formula & symmetry & theory & result \\
\hline
La$_3$AsN & C2/m & r2SCAN+rVV10 & elastic constant (C44) 29.8 GPa; elastic constant (C55) 28.8 GPa; elastic constant (C66) 19.0 GPa; elastic constant (C15) 5.1 GPa; elastic constant (C25) 4.4 GPa; elastic constant (C35) -6.1 GPa \\
Sc2VC3 & Pbam & DFT (r2SCAN) & electrons per atom (filled shells, Sc 3d) 1.8; band centre from the Fermi level (filled shells, Sc 3d) -2.99 eV; electrons per atom (filled shells, V 3d) 3.8; band centre from the Fermi level (filled shells, V 3d) -2.81 eV; electrons per atom (filled shells, C 2p) 3.3; band centre from the Fermi level (filled shells, C 2p) -3.78 eV \\
barium strontium lead oxide (BaSr$_2$PbO$_5$) & Immm & hybrid DFT (HSE06) & theoretical band gap 3.05 eV \\
intermetallic Ba$_3$Pt$_4$In$_2$ & C2/m & DFT (r2SCAN) & mean interband ε2 from 800 to 2500 nm 28 \\
intermetallic Hf$_2$Ga$_3$ & Fdd2 & DFT (r2SCAN) & bulk modulus 129 GPa \\
Sc3NiAl3Sn2 & P-62m & DFT (r2SCAN) & elastic constant (C11) 139 GPa; elastic constant (C12) 63.9 GPa; elastic constant (C13) 55.4 GPa; elastic constant (C33) 171 GPa; elastic constant (C44) 74.7 GPa \\
Sr2Ag4InSn3 & P-4m2 & DFT (r2SCAN) & resistivity times mean free path along worst axis 21.4 ×10⁻¹⁶ Ω m² \\
protactinium cobalt carbide (Pa$_2$Co$_6$C) & Fm$\bar{3}$m & DFT (r2SCAN) & volume 12.5 Å³ per atom \\
intermetallic ScRhZn & Cmcm & DFT (r2SCAN) & bulk modulus 126 GPa \\
rubidium silver aluminum chloride (RbAgAl$_2$Cl$_8$) & P$\bar{3}$ & r2SCAN+rVV10 & mean Bader charge (Rb) 0.89 e; mean Bader charge (Ag) 0.66 e; mean Bader charge (Al) 2.46 e; mean Bader charge (Cl) -0.81 e \\
intermetallic Zr$_3$Pd$_2$Zn$_7$ & R$\bar{3}$m & DFT (r2SCAN) & mean Bader charge (Zr) 1.29 e; mean Bader charge (Pd) -0.87 e; mean Bader charge (Zn) -0.30 e \\
LaAgSbH & P4/nmm & DFT (r2SCAN) & nearest neighbours (La–H) 2.52 Å; nearest neighbours (Ag–Sb) 2.86 Å \\
rubidium strontium neptunium oxide (Rb$_4$SrNp$_3$O$_{12}$) & Im$\bar{3}$m & DFT (r2SCAN) & sizes of spin moments (with spin-orbit coupling, Np) 0.88 μB \\
C11H13NO & P21 & hybrid DFT (HSE06) & theoretical least direct gap 4.31 eV; theoretical band gap with spin-orbit coupling 4.19 eV \\
C$_{12}$H$_{12}$BN$_8$O$_4$PbRe & P$\bar{1}$ & r2SCAN+rVV10 & electron mass (at 9° from a) 24 m_e \\
ZnCo(PO$_4$)(OH) & P$\bar{1}$ & r2SCAN+U & elastic constant (C44) 32.3 GPa; elastic constant (C55) 23.1 GPa; elastic constant (C66) 31.5 GPa; elastic constant (C14) -7.7 GPa; elastic constant (C15) -0.1 GPa; elastic constant (C16) 9.7 GPa \\